{"formula": "polar dissociation of an isolated ZrCl3(OAc) molecule to ZrCl2(OAc)⁺ and Cl⁻ by electron impact", "xc": "PBE0-D3(BJ)//ωB97X-D3(BJ)", "remark": "not checked against measurements", "0 K thermochemical limit for the reaction [eV]": 7.84}
{"formula": "dissociative electron attachment to gas-phase AlH2(AsH3) yielding H⁻ and AlH(AsH3)", "xc": "B2GP-PLYP-D3(BJ)//ωB97X-D3(BJ)", "remark": "not checked against measurements", "0 K thermochemical limit for the reaction [eV]": 1.78}
{"formula": "gas-phase dissociative ionization e⁻ + Hf(CH2Ph)Cl3 → Hf(CH2Ph)Cl2⁺ (rearranged) + Cl + 2 e⁻", "xc": "PBE0-D3(BJ)//ωB97X-D3(BJ)", "remark": "not checked against measurements", "0 K thermochemical limit for the reaction [eV]": 10.71}
{"formula": "the gas-phase dissociative ionization e⁻ + YF → Y⁺ + F + 2 e⁻", "xc": "ωB97M-V//ωB97X-D3(BJ)", "remark": "not checked against measurements; a ground state's spin is unsure; spin-contaminated", "0 K thermochemical limit for the reaction [eV]": 13.03}
{"formula": "dissociative electron attachment to gas-phase O3 yielding O⁻ and O2", "case": "parent molecule: ozone", "xc": "B2GP-PLYP-D3(BJ)//ωB97X-D3(BJ)", "remark": "not checked against measurements", "0 K thermochemical limit for the reaction [eV]": -1.22}
{"formula": "the gas-phase dissociative electron attachment e⁻ + IrH(CO)2 → IrH(CO)⁻ + CO", "xc": "ωB97M-V//ωB97X-D3(BJ)", "remark": "not checked against measurements; includes a large, rough spin-orbit shift", "0 K thermochemical limit for the reaction [eV]": -0.10}
{"formula": "dissociative electron attachment to gas-phase B(O)H yielding H⁻ and BO", "xc": "CCSD(T)//ωB97X-D3(BJ)", "remark": "not checked against measurements", "0 K thermochemical limit for the reaction [eV]": 4.02}
{"formula": "the gas-phase dissociative ionization e⁻ + Ta(OH)2 → Ta(OH)⁺ + OH + 2 e⁻", "xc": "ωB97M-V//ωB97X-D3(BJ)", "remark": "not checked against measurements; a ground state's spin is unsure", "0 K thermochemical limit for the reaction [eV]": 12.81}
{"formula": "the gas-phase ion-pair formation e⁻ + InMe(hfac) → In(hfac)⁻ + CH3⁺ + e⁻", "case": "hfac: hexafluoroacetylacetonato", "xc": "B2GP-PLYP-D3(BJ)//ωB97X-D3(BJ)", "remark": "not checked against measurements", "0 K thermochemical limit for the reaction [eV]": 8.85}
{"formula": "gas-phase dissociative ionization e⁻ + Ir(C5Me5) → Ir + C5Me5⁺ + 2 e⁻", "xc": "B2GP-PLYP-D3(BJ)//ωB97X-D3(BJ)", "remark": "not checked against measurements; includes a large, rough spin-orbit shift; a ground state's spin is unsure", "0 K thermochemical limit for the reaction [eV]": 10.08}
{"formula": "gas-phase dissociative electron attachment e⁻ + InMe(vinyl) → InMe⁻ + C2H3", "xc": "B2GP-PLYP-D3(BJ)//ωB97X-D3(BJ)", "remark": "not checked against measurements", "0 K thermochemical limit for the reaction [eV]": 1.31}
{"formula": "the gas-phase dissociative electron attachment e⁻ + WCl2(OH) → WCl(OH)⁻ + Cl", "xc": "B2GP-PLYP-D3(BJ)//ωB97X-D3(BJ)", "remark": "not checked against measurements", "0 K thermochemical limit for the reaction [eV]": 3.10}
{"formula": "gas-phase ion-pair formation e⁻ + GaBr3(thf) → GaBr2(thf)⁺ + Br⁻ + e⁻", "case": "thf: tetrahydrofuran", "xc": "PBE0-D3(BJ)//ωB97X-D3(BJ)", "remark": "not checked against measurements", "0 K thermochemical limit for the reaction [eV]": 6.76}
{"formula": "the gas-phase ion-pair formation e⁻ + Mo(cod)(CO)4 → Mo(cod)(CO)3⁻ + CO⁺ + e⁻", "case": "cod: 1,5-cyclooctadiene", "xc": "ωB97M-V//ωB97X-D3(BJ)", "remark": "not checked against measurements", "0 K thermochemical limit for the reaction [eV]": 14.40}
{"formula": "gas-phase dissociative electron attachment e⁻ + Si(NMe2)(OMe) → Si(OMe) + NMe2⁻", "xc": "ωB97M-V//ωB97X-D3(BJ)", "remark": "not checked against measurements", "0 K thermochemical limit for the reaction [eV]": 3.53}
{"formula": "the gas-phase dissociative ionization e⁻ + TaO(NH2)2 → Ta(NH2)2 + O⁺ + 2 e⁻", "xc": "ωB97M-V//ωB97X-D3(BJ)", "remark": "not checked against measurements", "0 K thermochemical limit for the reaction [eV]": 21.88}
{"formula": "the gas-phase dissociative electron attachment e⁻ + Ga(MeCp)Me2 → GaMe2⁻ + MeCp", "xc": "ωB97M-V//ωB97X-D3(BJ)", "remark": "not checked against measurements", "0 K thermochemical limit for the reaction [eV]": 1.88}
{"formula": "reaction PO2H(g) + e⁻ → PO2⁻(g) + H(g)", "xc": "CCSD(T)//ωB97X-D3(BJ)", "remark": "not checked against measurements", "0 K thermochemical limit for the reaction [eV]": 0.05}
{"formula": "the gas-phase dissociative ionization e⁻ + Mo(CO)5(PF3) → Mo(CO)5 + PF3⁺ + 2 e⁻", "xc": "ωB97M-V//ωB97X-D3(BJ)", "remark": "not checked against measurements", "0 K thermochemical limit for the reaction [eV]": 12.99}
{"formula": "the gas-phase dissociative ionization e⁻ + SiHMe3 → SiMe3 + H⁺ + 2 e⁻", "xc": "r²SCAN-D4//ωB97X-D3(BJ)", "remark": "not checked against measurements", "0 K thermochemical limit for the reaction [eV]": 17.41}
{"formula": "gas-phase ion-pair formation e⁻ + FeCpH(CO) → FeH(CO)⁺ + Cp⁻ + e⁻", "xc": "r²SCAN-D4//ωB97X-D3(BJ)", "remark": "not checked against measurements", "0 K thermochemical limit for the reaction [eV]": 9.94}
{"formula": "the gas-phase dissociative ionization e⁻ + TiCl4(NMe3) → TiCl4⁺ + NMe3 + 2 e⁻", "xc": "PBE0-D3(BJ)//ωB97X-D3(BJ)", "remark": "not checked against measurements", "0 K thermochemical limit for the reaction [eV]": 11.85}
{"formula": "free-electron attachment to vapor-phase GeF4(NH3) releasing one fluorine atom and leaving GeF3(NH3)⁻ as a loosely bound adduct of its fragments", "xc": "PBE0-D3(BJ)//ωB97X-D3(BJ)", "remark": "not checked against measurements", "0 K thermochemical limit for the reaction [eV]": 1.83}
{"formula": "gas-phase dissociative ionization e⁻ + SiH2(py) → SiH2 + pyridine⁺ + 2 e⁻", "case": "py: pyridine", "xc": "PBE0-D3(BJ)//ωB97X-D3(BJ)", "remark": "not checked against measurements", "0 K thermochemical limit for the reaction [eV]": 10.39}
{"formula": "reaction GaF2Cl(g) + e⁻ → GaF2⁻(g) + Cl(g)", "xc": "CCSD(T)//ωB97X-D3(BJ)", "remark": "not checked against measurements", "0 K thermochemical limit for the reaction [eV]": 1.27}
{"formula": "gas-phase dissociative electron attachment e⁻ + PhOMe → OPh + CH3⁻", "case": "parent molecule: anisole", "xc": "CCSD(T)//ωB97X-D3(BJ)", "remark": "not checked against measurements", "0 K thermochemical limit for the reaction [eV]": 2.70}
{"formula": "the gas-phase dissociative ionization e⁻ + Se(SiMe3) → Se⁺ + SiMe3 + 2 e⁻", "xc": "B2GP-PLYP-D3(BJ)//ωB97X-D3(BJ)", "remark": "not checked against measurements", "0 K thermochemical limit for the reaction [eV]": 13.05}
{"formula": "gas-phase dissociative attachment (e + TaCl2(OH) → OH + TaCl2⁻)", "xc": "ωB97M-V//ωB97X-D3(BJ)", "remark": "not checked against measurements; a ground state's spin is unsure; spin-contaminated", "0 K thermochemical limit for the reaction [eV]": 3.86}
{"formula": "TeBr3⁺ formation from gas-phase TeBr4 (e⁻ + TeBr4 → TeBr3⁺ + Br + 2e⁻)", "xc": "ωB97M-V//ωB97X-D3(BJ)", "remark": "not checked against measurements", "0 K thermochemical limit for the reaction [eV]": 9.27}
{"formula": "gas-phase dissociative electron attachment e⁻ + SiH2Et → SiH2⁻ + C2H5", "xc": "r²SCAN-D4//ωB97X-D3(BJ)", "remark": "not checked against measurements", "0 K thermochemical limit for the reaction [eV]": 1.34}
{"formula": "electron-induced ion-pair dissociation of gaseous MoCl2(CO) into CO⁺ and MoCl2⁻", "xc": "r²SCAN-D4//ωB97X-D3(BJ)", "remark": "not checked against measurements; a ground state's spin is unsure", "0 K thermochemical limit for the reaction [eV]": 12.80}
{"formula": "the gas-phase dissociative electron attachment e⁻ + GaCl2(OMe) → GaCl2 + OCH3⁻", "xc": "r²SCAN-D4//ωB97X-D3(BJ)", "remark": "not checked against measurements", "0 K thermochemical limit for the reaction [eV]": 2.01}